DFT results

When Cd2Zn2TeSe3 (C2, monoclinic) is calculated with HSEsol, of the electrons alone, at long wavelengths, the refractive index is 2.557 and the birefringence is 0.024. We ran r2SCAN, of the electrons alone, at long wavelengths on orthorhombic tritantalum pentanitride and found that its refractive index is 3.068 and its birefringence is 0.086. We ran r2SCAN, of the electrons alone, at long wavelengths on monoclinic wolframite scandium orthoniobate and found that its refractive index is 2.232 and its birefringence is 0.126. When pyrochlore holmium dititanate is calculated with PBE0, of the electrons alone, at long wavelengths, the refractive index is 2.207 and the birefringence is 0.000. When CaHo2O4 (Fd-3m) is calculated with HSE06, of the electrons alone, at long wavelengths, the refractive index is 1.818 and the birefringence is 0.000. When rock-salt zinc(II) oxide is calculated with r2SCAN, of the electrons alone, at long wavelengths, the refractive index is 2.181 and the birefringence is 0.000. As measured, ZnO (phase not stated) has a refractive index of 1.99 (at 589 nm, single value). As measured, ZnO (zincite, P63mc) has a size of the birefringence of 0.016 (at 589 nm, natural crystal, 99.63% ZnO). We ran HSE06, of the electrons alone, at long wavelengths on beta-Al2TiO5 (Cmcm) and found that its refractive index is 1.905 and its birefringence is 0.090. Measurements on it find a refractive index of 2.06 (at 589 nm, greatest principal value).